First-principles data

Compound  Functional  Shortest adsorbate-to-substrate B–Mo bond distance [angstrom]
atomic B adsorbate/Mo(321) system  rev-vdW-DF2  2.15